{"formula": "clean Si(001)-2×1", "case": "band of the bend of GeH bonded to B, Ge and two Si (2 modes per cell) at the reacting site after the step BH3(g) → BH2* + H* (at the two atoms of one dimer (bare Ge and bare Ge)), 2.4 nm² cell", "xc": "DFT-PBEsol", "remark": "not checked against measurements; the product may have lower forms; rough, from few k-points", "infrared intensity per cell, sum of the two in-plane polarizations [km/mol]": 190}
{"formula": "(101)-oriented alpha-cristobalite SiO2 with 4.9 Q3 Si-OH surface sites per nm²", "case": "band of the Si-O stretch of OH bonded to Si (mixed with the motion of the slab's own bonds; bend of OH bonded to Si; 2 modes per cell) at the reacting site after the step O-H* + SiH2I2 → O-SiH2I* + HI, 1.6 nm² cell", "xc": "r2SCAN+rVV10", "remark": "not checked against measurements; the product may have lower forms", "per-cell infrared absorption intensity for light polarized normal to the surface [km/mol]": 64}